{"formula": "BaAlIO6", "sg": "P312", "xc": "r²SCAN", "hole effective mass in the ab plane [m_e]": 6.3, "hole eff. mass (c direction) [m_e]": 4.4}
{"formula": "CsMnFe2Br8", "sg": "Cm", "xc": "r2SCAN+U+rVV10", "hole effective mass along b [m_e]": 3.3, "hole effective mass along a [m_e]": 27}
{"formula": "PbZrS3", "sg": "Pnma, no. 62", "xc": "r²SCAN", "hole effective mass along b [m_e]": 0.89, "hole effective mass along a [m_e]": 1.0, "hole eff. mass (c direction) [m_e]": 3.0}
{"formula": "SrCaZnSbAs", "sg": "Cmc2_1, no. 36", "xc": "r2SCAN+rVV10", "hole effective mass along a [m_e]": 0.18, "hole effective mass along b [m_e]": 1.0, "hole eff. mass (c direction) [m_e]": 1.2}
{"formula": "In2S3 (indium(III) sulfide)", "sg": "Cm, no. 8", "xc": "r2SCAN+rVV10", "hole effective mass m_h* at 6° from the (001) normal [m_e]": 0.37, "hole effective mass along b [m_e]": 2.3, "hole band mass in a direction inclined at 6° to [100] [m_e]": 3.5}
{"formula": "AlTaO4 (aluminium tantalate)", "sg": "I4_1md, no. 109", "xc": "r²SCAN", "hole effective mass in the ab plane [m_e]": 1.6, "hole eff. mass (c direction) [m_e]": 2.1}
{"formula": "Sr2BeUS5", "sg": "Cmc2_1, no. 36", "xc": "r²SCAN", "hole effective mass along a [m_e]": 0.52, "hole eff. mass (c direction) [m_e]": 5.1}
{"formula": "YTiF6", "sg": "Immm, no. 71", "xc": "r2SCAN+U", "hole eff. mass (c direction) [m_e]": 10, "hole effective mass along a [m_e]": 19, "hole effective mass along b [m_e]": 20}
{"formula": "C14H14CdN2O5S2", "sg": "C2/c, no. 15", "xc": "r2SCAN+rVV10", "hole effective mass along b [m_e]": 7.9, "hole effective mass m_h* at 15° from the (001) normal [m_e]": 10, "hole band mass in a direction inclined at 15° to [100] [m_e]": 20}
{"formula": "Na2InSbSe4", "sg": "P2/m, no. 10", "xc": "r2SCAN+rVV10", "hole effective mass along b [m_e]": 0.39, "effective hole mass along a direction tilted 6° from the normal to the b–c plane [m_e]": 0.66, "m_h* (6° from c) [m_e]": 3.7}
{"formula": "C2H8ClN5O", "sg": "P-1, no. 2", "xc": "r2SCAN+rVV10", "hole effective mass along b [m_e]": 2.0, "hole band mass in a direction inclined at 6° to [100] [m_e]": 30}
{"formula": "BaAl2P2", "sg": "P2_1/m, no. 11", "xc": "r²SCAN", "hole band mass in a direction inclined at 3° to [100] [m_e]": 0.74, "hole effective mass along b [m_e]": 0.79, "hole effective mass m_h* at 3° from the (001) normal [m_e]": 9.1}
{"formula": "EuCrGeO5", "sg": "Pbam, no. 55", "xc": "r2SCAN+U", "hole effective mass along b [m_e]": 6.0, "hole effective mass along a [m_e]": 9.8}
{"formula": "AgTi(SO4)2", "sg": "C2/m, no. 12", "xc": "r2SCAN+U", "hole effective mass m_h* at 4° from the (001) normal [m_e]": 35, "hole effective mass along b [m_e]": 36, "hole band mass in a direction inclined at 4° to [100] [m_e]": 37}
{"formula": "C11H14N2O4", "sg": "P-1, no. 2", "xc": "r2SCAN+rVV10", "hole band mass in a direction inclined at 5° to [100] [m_e]": 3.5, "hole effective mass m_h* at 3° from [010] [m_e]": 38}
{"formula": "Ag2ZrF6", "sg": "P2_1/c, no. 14", "xc": "r²SCAN", "hole effective mass along b [m_e]": 5.7, "hole band mass in a direction inclined at 4° to [100] [m_e]": 30}
{"formula": "Cs4ZnBi2", "sg": "C222_1, no. 20", "xc": "r2SCAN+rVV10", "hole eff. mass (c direction) [m_e]": 0.47, "hole effective mass along a [m_e]": 0.85, "hole effective mass along b [m_e]": 0.93}
{"formula": "NiTiO3 (nickel(II) titanate)", "sg": "P1, no. 1", "xc": "r2SCAN+U", "effective hole mass m_h parallel to [110] [m_e]": 2.4, "hole effective mass at 4° from [1−10] [m_e]": 46}
{"formula": "BaMoF7", "sg": "P2_1/m, no. 11", "xc": "r2SCAN+U", "hole effective mass along b [m_e]": 20}
{"formula": "ZnH2Cl2", "sg": "P4_2/mmc, no. 131", "xc": "r2SCAN+rVV10", "hole effective mass in the ab plane [m_e]": 1.9}
{"formula": "Na3AmCl6", "sg": "R3, no. 146", "xc": "r2SCAN+rVV10", "hole eff. mass (c direction) [m_e]": 31}
{"formula": "CsInS2", "sg": "C2/c, no. 15", "xc": "r2SCAN+rVV10", "hole effective mass along b [m_e]": 1.2, "hole effective mass along a [m_e]": 1.2}
{"formula": "RbNbTeO6", "sg": "Imma, no. 74", "xc": "r²SCAN", "hole effective mass along b [m_e]": 1.1, "hole eff. mass (c direction) [m_e]": 5.4, "hole effective mass along a [m_e]": 9.1}
{"formula": "BaGe2F6", "sg": "C2/c, no. 15", "xc": "r²SCAN", "effective hole mass along a direction tilted 12° from the normal to the b–c plane [m_e]": 1.3, "hole effective mass along b [m_e]": 2.7, "m_h* (12° from c) [m_e]": 9.5}
{"formula": "C10H5BrCl2N2", "sg": "P2_1, no. 4", "xc": "r2SCAN+rVV10", "hole effective mass along b [m_e]": 1.9, "hole effective mass along a [m_e]": 6.2}
{"formula": "TlCaMnCl5", "sg": "C2/c, no. 15", "xc": "r2SCAN+U+rVV10", "effective hole mass along a direction tilted 10° from the normal to the b–c plane [m_e]": 2.5, "hole effective mass along b [m_e]": 14, "m_h* (10° from c) [m_e]": 19}
{"formula": "IrPTe", "sg": "Pmn2_1, no. 31", "xc": "r²SCAN", "hole effective mass along a [m_e]": 0.22, "hole effective mass along b [m_e]": 0.24, "hole eff. mass (c direction) [m_e]": 0.69}
{"formula": "C14H30N4O10", "sg": "P-1", "xc": "r2SCAN+rVV10", "hole effective mass at 13° from [011] [m_e]": 34}
{"formula": "KNd(NH2)4", "sg": "C2/c, no. 15", "xc": "r²SCAN", "hole band mass in a direction inclined at 5° to [100] [m_e]": 3.4, "hole effective mass along b [m_e]": 7.0, "hole effective mass m_h* at 5° from the (001) normal [m_e]": 8.9}
{"formula": "CsKNaAs", "sg": "P-3m1", "xc": "r2SCAN+rVV10", "hole effective mass in the ab plane [m_e]": 3.6, "hole eff. mass (c direction) [m_e]": 3.6}
{"formula": "Ba2Ag2S3", "sg": "C2/m, no. 12", "xc": "r2SCAN+rVV10", "effective hole mass along a direction tilted 4° from the normal to the b–c plane [m_e]": 0.49, "hole effective mass along b [m_e]": 0.94, "m_h* (4° from c) [m_e]": 2.7}
{"formula": "Cs3Rb(O2)4", "sg": "I-42m, no. 121", "xc": "r2SCAN+rVV10", "hole effective mass in the ab plane [m_e]": 9.9}